Calculated properties

[r²SCAN+rVV10] a single V adatom on bare TaC(100): nearest-neighbor C distance at the saddle point of the minimum-barrier hop = 2.10 Å, saddle-point height over the outermost atom of the clean surface, lowest-energy hopping path = 1.78 Å, q_Bader at the saddle point of the easiest hop = 0.59 e, Hirshfeld spin moment (absolute value) of the diffusing adatom at the top of the lowest hopping barrier = 2.71 Bohr magnetons